Calculated properties

compound	space group	functional	result
SrNiRhSb2 (strontium nickel rhodium antimonide)	P4/nmm, No. 129	r2SCAN	number of electrons in occupied 3d states per Ni atom 9.0; centre of gravity of the occupied Ni 3d states with respect to the Fermi energy -1.62 eV; number of electrons in occupied 4d states per Rh atom 8.6; centre of gravity of the occupied Rh 4d states with respect to the Fermi energy -2.64 eV; number of electrons in occupied 5s states per Sb atom 1.6; centre of gravity of the occupied Sb 5s states with respect to the Fermi energy -10.01 eV
CsLaCdO3 (cesium lanthanum cadmium oxide)	P2_1/m, No. 11	r2SCAN	number of electrons in occupied 5p states per Cs atom 5.9; barycentre of the filled part of the Cs 5p band referenced to the valence band edge E_v -7.45 eV; number of electrons in occupied 5d states per La atom 1.2; barycentre of the filled part of the La 5d band referenced to the valence band edge E_v -1.48 eV; number of electrons in occupied 4f states per La atom 0.2; barycentre of the filled part of the La 4f band referenced to the valence band edge E_v -0.56 eV
Y-Ru-Ga compound Y6Ru2Ga	Immm, No. 71	r2SCAN	number of electrons in occupied 4d states per Y atom 2.0; centre of gravity of the occupied Y 4d states with respect to the Fermi energy -1.61 eV; number of electrons in occupied 4d states per Ru atom 7.6; centre of gravity of the occupied Ru 4d states with respect to the Fermi energy -2.02 eV; number of electrons in occupied 4s states per Ga atom 1.2; centre of gravity of the occupied Ga 4s states with respect to the Fermi energy -6.17 eV
C15H8F3NO2	Cc, No. 9	r2SCAN+rVV10	number of electrons in occupied 2p states per N atom 3.5; barycentre of the filled part of the N 2p band referenced to the valence band edge E_v -5.39 eV; number of electrons in occupied 2p states per F atom 5.1; barycentre of the filled part of the F 2p band referenced to the valence band edge E_v -5.80 eV
Zr4RhGa	I422	r2SCAN	number of electrons in occupied 4d states per Zr atom 3.0; centre of gravity of the occupied Zr 4d states with respect to the Fermi energy -1.46 eV; number of electrons in occupied 4d states per Rh atom 8.3; centre of gravity of the occupied Rh 4d states with respect to the Fermi energy -3.07 eV; number of electrons in occupied 4s states per Ga atom 1.1; centre of gravity of the occupied Ga 4s states with respect to the Fermi energy -6.87 eV
CaIr2In3	Cmcm	r2SCAN	number of electrons in occupied 5d states per Ir atom 8.2; centre of gravity of the occupied Ir 5d states with respect to the Fermi energy -2.48 eV; number of electrons in occupied 5s states per In atom 1.2; centre of gravity of the occupied In 5s states with respect to the Fermi energy -6.01 eV; number of electrons in occupied 5p states per In atom 2.1; centre of gravity of the occupied In 5p states with respect to the Fermi energy -3.45 eV
NaAc2NbO6 (sodium actinium niobium oxide)	P2_1/c, No. 14	r2SCAN	number of electrons in occupied 2p states per O atom 4.8; barycentre of the filled part of the O 2p band referenced to the valence band edge E_v -1.55 eV
Tl3HCl4	Pmn21	r2SCAN+rVV10	number of electrons in occupied 6s states per Tl atom 1.9; barycentre of the filled part of the Tl 6s band referenced to the valence band edge E_v -3.37 eV; number of electrons in occupied 6p states per Tl atom 0.8; number of electrons in occupied 1s states per H atom 0.5; barycentre of the filled part of the H 1s band referenced to the valence band edge E_v -6.03 eV; number of electrons in occupied 3p states per Cl atom 5.4
GdSc(BO3)2	R-3, No. 148	r2SCAN	number of electrons in occupied 2p states per B atom 1.0; barycentre of the filled part of the B 2p band referenced to the valence band edge E_v -4.38 eV; number of electrons in occupied 2p states per O atom 4.9; barycentre of the filled part of the O 2p band referenced to the valence band edge E_v -2.65 eV
NaSrYBr6 (sodium strontium yttrium bromide)	P-31c, No. 163	r2SCAN+rVV10	number of electrons in occupied 4d states per Y atom 1.7; number of electrons in occupied 4p states per Br atom 5.6; barycentre of the filled part of the Br 4p band referenced to the valence band edge E_v -1.28 eV
Zr2C (zirconium carbide)	P4_2/mnm, No. 136	r2SCAN	number of electrons in occupied 4d states per Zr atom 2.9; centre of gravity of the occupied Zr 4d states with respect to the Fermi energy -1.85 eV; number of electrons in occupied 2p states per C atom 3.3; centre of gravity of the occupied C 2p states with respect to the Fermi energy -2.90 eV
La-Pd-Cu compound La5PdCu2	I4/mcm, No. 140	r2SCAN	number of electrons in occupied 5d states per La atom 2.3; centre of gravity of the occupied La 5d states with respect to the Fermi energy -1.47 eV; number of electrons in occupied 4f states per La atom 0.1; centre of gravity of the occupied La 4f states with respect to the Fermi energy -1.37 eV; number of electrons in occupied 4d states per Pd atom 9.2; centre of gravity of the occupied Pd 4d states with respect to the Fermi energy -3.33 eV